First-principles data

1. ZnSeF6 (P-1): r2SCAN+rVV10 average volume per atom 13.9 Å³ per atom